Simulation summary

Calculations on the band of the C-H stretch of CH3 bonded to N (mixed with the antisymmetric C-H stretch of CH3 bonded to N; the 2nd highest in wavenumber of 3 such; 3 modes per cell) at the reacting site after the step N-H* + Hf(NMe2)4 → N-Hf(NMe2)3* + HNMe2 on β-Si3N4(0001) (NH2: 6.0 nm⁻², NH: 6.0 nm⁻²) (computational cell 1.5 nm² in area) with GGA-PBEsol (remark: the product may have lower forms) yield a mean length of the bonds involved in the stretch of 1.114 Å.

Calculations on the reaction CH3* + H* → CH4(g) (recombinative desorption) at two neighbouring top atoms (Ge-CH3 and Ge-H) on otherwise H-passivated Ge(111) surface (slab model with a 1.25 nm² lateral cell) with transition-state theory on rev-vdW-DF2//r2SCAN+rVV10 (remark: r2SCAN+rVV10 missed its lab check on barriers) yield a lg(k/s⁻¹) at 300 °C of -6.2, a lg(k/s⁻¹) at 400 °C of -3.3 and a lg(k/s⁻¹) at 500 °C of -1.1.

With r²SCAN, we obtain for an In atom (bonded to 5 O; 3.07 Å from the defect) at interstitial H (charge +1; as a hydroxyl; nearest metals Ga at 2.4 Å, Ga at 2.4 Å, Zn at 2.4 Å, Ga at 2.7 Å and Zn at 2.9 Å) in amorphous In-Ga-Zn-O (In:Ga:Zn = 1:2:1) (remark: not checked against measurements; a learned potential made the glass; without the cell's charged background, about 0.2 eV higher per unit of positive charge; with the core hole its sign may differ) an initial-state chemical shift of the In 1s binding energy from its mean in the defect-free film of -0.20 eV and an In 1s binding energy shift without final-state effects, relative to the same atom in the absence of the defect of 0.19 eV.

With LDA on r2SCAN+rVV10 geometries, we obtain for a wurtzite Al0.67Sc0.33N(0001) film sandwiched between two Al(001) electrodes under short-circuit boundary conditions (monodomain ferroelectric 8 cation layers thick, fcc Al strained to be commensurate with it, less abundant cation ordered into zigzag chains, sharp interfaces) (remark: not checked against measurements; an electrode reconstructed) an E⊥ in the film (normal to the film plane, negative if opposing P) of 3.1 MV/cm.

Calculations on the gas-phase reaction Ta(OH)3 → Ta(OH)2 + OH with a collision-limit estimate on r2SCAN-D4//PBE0-D3(BJ) (remark: not checked against measurements; a ground state's spin is unsure) yield a log10(k∞,max/s⁻¹) at 200 °C of -38.4, a log10(k∞,max/s⁻¹) at 300 °C of -28.8 and a log10(k∞,max/s⁻¹) at 400 °C of -22.1.

Calculations on the reaction [C5H9O2]* + MoO2Cl2 → Cl* + [C5H9O2]MoO2Cl at a full inhibitor layer of pivalic acid (bound by tBuCOOH + OH* → C5H9O2* + H2O; 2.8 per nm²) on a-SiO2 slab with 4.1 surface OH per nm² (1.45 nm² of surface per supercell) with ωB97M-V//r2SCAN+rVV10 (remark: not checked against measurements; one patch of a glass that a learned potential made; the slab has a lower form) yield a TS energy relative to separated reactants of 1.07 eV, a reaction barrier from the adsorbed state of 1.77 eV and a reaction energy from the separated reactants to the separated products of 1.52 eV.

Calculations on a Mo atom (in C4MoO4; bonded to 4 C and O, and to 4 Rh of the surface) of reacted Mo(CO)6 (split into C4MoO4 (on Rh) and 2 × CO (on Rh)) on pristine Rh(111) (adsorption density 1.01 nm⁻²) with PBEsol ΔSCF on r2SCAN+rVV10 geometries (remark: not checked against measurements; other products may be lower; less sure for a transition metal in a compound) yield a vacuum-referenced Mo 3d5/2 binding-energy shift from Mo bonded to 6 C in gas-phase molybdenum hexacarbonyl (using the adsorbate-free surface's work function) of -2.02 eV.

With HSE06 (partly with r2SCAN force constants) + T-matrix and Boltzmann transport, we obtain for substitutional Al on the In site in hexagonal indium nitride (charge state 0, defect concentration 1×10²⁰ cm⁻³, orientational average) (remark: the same calculation in r2SCAN missed its lab check) a thermal conductivity (lattice part, 200 K) of 107 W/mK, a thermal conductivity (lattice part, 400 K) of 55.3 W/mK and a thermal conductivity (lattice part, 600 K) of 37.6 W/mK.

Calculations on the surface step W(CO)(ads) → W(ads) + CO(ads) on tetragonal-phase WSi2(112) with Si termination with harmonic transition-state theory on r2SCAN+rVV10//rev-vdW-DF2 (remark: the same calculation in rev-vdW-DF2 missed its lab check on barriers) yield a log10 of the forward rate constant in s⁻¹ at 200 °C of -3.6, a log10 of the forward rate constant in s⁻¹ at 300 °C of -0.7, a log10 of the forward rate constant in s⁻¹ at 400 °C of 1.3 and a log10 kb (s⁻¹ per site, unit coverages) at 300 °C of 13.1.

Calculations on the gas-phase reaction AlEt2Cl + NH3 → AlEtCl(NH2) + C2H6 with transition-state theory on PBE0-D3(BJ) (remark: not checked against measurements; the barrier from the reactants' complex may be much higher) yield a decadic logarithm of the rate per molecule (s⁻¹) at T = 200 °C with 100 Pa of the co-reactant of 2.0, a decadic logarithm of the rate per molecule (s⁻¹) at T = 300 °C with 100 Pa of the co-reactant of 2.1 and a decadic logarithm of the rate per molecule (s⁻¹) at T = 400 °C with 100 Pa of the co-reactant of 2.2.

Calculations on the reaction Ru(cyclo[CH2CHCHCHCHCH])(PhEt)* → Ru(PhEt)* + cyclo[CH2CHCHCHCHCH]* on Ru(0001) (PhEt: ethylbenzene) with r2SCAN+rVV10//rev-vdW-DF2 (remark: this method puts whole depositions too far uphill) yield a ΔrE for separately adsorbed species of -0.74 eV.

Calculations on an O atom (bonded to 1 In, 1 Ga and 1 Zn at 1.87 to 2.10 Å) in amorphous In-Ga-Zn-O (In:Ga:Zn = 2:1:1) (pristine, quenched model 2) with HSE06 on r2SCAN geometries (remark: such values missed their lab check; a learned potential made the glass) yield a ¹⁷O QCC (C_Q) of 4.86 MHz.